formula	case	functional	remark	ΔE_B(O 1s, initial state) with respect to the pristine-film O average [eV]	O 1s binding energy shift in the initial-state approximation, relative to the same atom without the defect [eV]
amorphous InGaZnO4 quenched at 270 K/ps	O atom (bonded to 3 Ga; 3.93 Å from the defect) at interstitial H (charge +1; as a hydroxyl; nearest metals Ga at 2.3 Å, Ga at 2.5 Å, In at 3.2 Å, Ga at 3.4 Å and In at 3.5 Å)	DFT-r2SCAN	not checked against measurements; a learned potential made the glass; includes a lasting rearrangement of the glass; without the cell's charged background, about 0.2 eV higher per unit of positive charge; with the core hole its sign may differ	0.25	-0.09